DFT results

Ca6Mg3Ag2Au in Cmmm by PBEsol → density of states within about 0.4 eV of the Fermi level 0.746 states/eV per atom, highest zone-centre vibration of the computed cell 196.8 cm⁻¹, energy of mixing from Ca2MgAu and Ca2MgAg in the P4/mmm structure -0.849 meV/atom
beta-HfMo2O8 in C2/c, +3% uniaxial strain along [100] by HISS → volume 12.8 Å³/atom
VNi2 in #63, on the lattice of NbNi2 by r2SCAN → mean distance to the nearest neighbour 2.467 Å, mean distance from the V site to its 10 nearest neighbours 2.589 Å
10H-silicon carbide in #156 by GFN1-xTB (tight binding) → computed smallest direct gap 2.993 eV; vs measured: SiC (cubic, F-43m): smallest direct gap 6.0 eV (300 K)
GaAlAsBi in #26 by PBEsol → lowest optical phonon at the zone centre (negative if imaginary) 32.18 cm⁻¹, mean lattice thermal conductivity at 300 K 8.530 W/(m K), mean lattice thermal conductivity at 300 K with a single isotope of each element 8.566 W/(m K)
CuCd2InS4 in #121 by HISS → volume 23.1 Å³/atom
Ba2BeN2 in #139, +0.75% uniaxial strain along [100] by PBEsol → lowest optical phonon at the zone centre (negative if imaginary) 63.62 cm⁻¹
TaW3Mo4 in Pmmm, -0.75% biaxial strain in the (100) plane by r2SCAN → density of states within about 0.2 eV of the Fermi level 0.477 states/eV per atom, mean in-plane stress, positive in tension -4.475 GPa
InAl3AsSb3 in #160 by r2SCAN → lowest optical phonon at the zone centre (negative if imaginary) 35.30 cm⁻¹
K2LaYTe4 in #10 by LDA → computed band gap 1.18 eV
LaAuO3 in #167 by HSE06 → lowest optical phonon at the zone centre (negative if imaginary) -483.7 cm⁻¹
TiPdAu in #107 by LDA → energy of formation -0.65 eV/atom